First-principles data

| Formula | Symmetry | Case | Method | Remark | Result |
|---|---|---|---|---|---|
| ordered Ta0.375Nb0.625N | P-6m2 | Mo substituting for Ta (site 1 of 2), 16.7% Mo | GGA-PBEsol | - | density of electronic states g(E) within roughly 0.4 eV on either side of the Fermi level 0.233 states/eV per atom |
| tetragonal WBaO4 | - | - | HSE06 hybrid DFT | - | theoretical widest DOS gap near the Fermi level E_F 6.423 eV; theoretical HOMO-LUMO energy gap ΔE_HL 6.423 eV |
| V4TaS8 | C2/m | - | r2SCAN meta-GGA | - | highest spin moment of any atom 1.869 μB |
| Cs4Fe2O5 | C2/c | - | r²SCAN+rVV10 | not the ground state | highest spin moment of any atom 3.728 μB |